Simulation summary

At the r²SCAN level, an interstitial P atom in orthorhombic Mn₂FeGe₃ (Cmmm, No. 65) shows a total magnetic moment of the cell with one extra P atom relative to the pristine cell of 1.01 μ_B.
At the r2SCAN+rVV10 level, monoclinic Mn₂Pd₅Au₅ (C2/m, No. 12) shows an incompressibility of 170 GPa.
At the r2SCAN+rVV10 level, the rhombohedral AgAsS₂ (101̄1) surface (R3̄, No. 148) shows a specific surface energy of 0.33 J/m².
According to r2SCAN+rVV10, rhombohedral Mg₃TeO₆ (magnesium orthotellurate) (R3̄, No. 148) has a magnetization M of 0.00 μ_B/atom.
According to RPA, on RPBE's structures, the orthorhombic Ti₃SiO (110) surface (Cmcm, No. 63) has an E_ads^RPA(CO) of -2.62 eV.
According to r²SCAN, the hexagonal Sc₂Fe₃Si (101̄1) surface (P6₃/mmc, No. 194) has a specific surface energy of 2.10 J/m².
At the HSE level, Ca7CdSn16O40 (Fmm2) shows a calculated bandgap energy of 2.99 eV.
At the r²SCAN level, the orthorhombic MoIr₂ (103) surface (Pnma, No. 62) shows an E_vac − E_F of 4.93 eV.
According to HSE06+D3, trigonal Hg₂In(BC₄N₄)₃(CN)₄ (P3m1, No. 156) has a ΔE_f of 0.47 eV/atom.
At the r²SCAN level, the cubic Co₇PdSi₁₆ (331) surface (Fm3̄m, No. 225) (spin-restricted) shows a specific surface energy of 1.76 J/m².
At the the Bethe-Salpeter equation (on r2SCAN's bands) level, orthorhombic Li₂SiOS₂ (Cmc2₁, No. 36) shows a BSE binding energy of the lowest singlet exciton of 0.743 eV, an energy separation from S_1 to the first bright excitonic state of 359 meV, a splitting between the lowest singlet and the first non-dark singlet of 359 meV, a total oscillator strength of the lowest bright exciton of 0.20 per nm³, a f_osc (first bright exciton, optimal polarization) of 0.6 per nm³ and an exciton singlet–triplet splitting of 267.3 meV.
At the r²SCAN level, the (112) surface of Sr3Pd4As4 (Pmmm) shows an E_vac − E_F of 3.69 eV.